DFT results

In2ZnSiAs4 [I-4]
functional: DFT (r2SCAN)
electronic part of the relative permittivity at the r²SCAN level: 11.96